DFT results

SrPdAs (P63/mmc), r2SCAN-optimized geometry | r²SCAN + Boltzmann transport with a constant mean free path (remark: this method missed its lab check; so anisotropic that a polycrystal's value can lie far from the mean) | ordinary low-field Hall coefficient RH for B ∥ a at 295 K (negative for electrons) 8.78 ×10⁻¹⁰ m³/C | low-field ordinary Hall coefficient RH at 295 K for B ∥ c 4.88 ×10⁻¹⁰ m³/C | ordinary Hall coefficient R0 in the weak-field limit at 295 K, averaged over directions (negative for electron-like carriers) 7.48 ×10⁻¹⁰ m³/C
Pd3P (Pnma), geometry optimized at the r²SCAN level, axis convention c < a < b | HSE06 + Boltzmann transport with a constant relaxation time (remark: the same calculation in r2SCAN missed its lab check on Hall coefficients for a constant mean free path) | ordinary low-field Hall coefficient RH for B ∥ a at 295 K (negative for electrons) 0.702 ×10⁻¹⁰ m³/C | normal Hall coefficient at 295 K (low field along b, negative for n-type conduction) -1.15 ×10⁻¹⁰ m³/C | low-field ordinary Hall coefficient RH at 295 K for B ∥ c -2.38 ×10⁻¹⁰ m³/C | ordinary Hall coefficient R0 in the weak-field limit at 295 K, averaged over directions (negative for electron-like carriers) -0.943 ×10⁻¹⁰ m³/C